Computed values

tetragonal RbCaInP2 [P-4m2, No. 115], under biaxial strain of +2.4% in the (001) plane
functional: r2SCAN+D3(BJ)
calculated band gap: 1.0 eV

Ge2As2Te5 [P-3m1], -1.6% biaxial strain in the (0001) plane
functional: HSE06@PBE
calculated band gap: 0.4 eV

MnFe [Pm-3m], +1.5% uniaxial strain along [111]
functional: MEAM (force field)
energy relative to the unstrained cell: 2.106 meV/atom
uniaxial stress, positive in tension: 3.682 GPa

SnGe3 [P63mc], +0.5% biaxial strain in the (0001) plane
functional: GGA-PBEsol
lowest optical phonon at the zone centre (negative if imaginary): 37.80 cm⁻¹

hexagonal InB3N4 [P-6m2, No. 187]
functional: PET-OMat-S (machine-learned potential)
remark: doubtful: it includes the strain energy of another functional's geometry
formation energy: 0.8 eV per atom

tetragonal HfSi5N8 [I-4, No. 82]
functional: PET-MAD-S 1.6 (machine-learned potential)
remark: doubtful: the cell is unstable against strain in DFT
elastic constant C44: 138.2 GPa
Poisson's ratio (Hill average): 0.329
longitudinal speed of sound in a polycrystal: 8.612 km/s
transverse speed of sound in a polycrystal: 4.348 km/s
elastic Debye temperature: 663.9 K

hcp Co [P6_3/mmc, No. 194], pressure: 5 GPa
functional: LDA
magnetic moment: 1.5 μB per atom
experiment: Co (P63/mmc) at ambient pressure: saturation moment per atom = 1.72 μB (bulk)

Zr3TaS8 [P2/m]
functional: GFN1-xTB (tight binding)
remark: doubtful: it relaxed to a cell whose proportions differ from the given one's by over 8%
volume: 20 Å³ per atom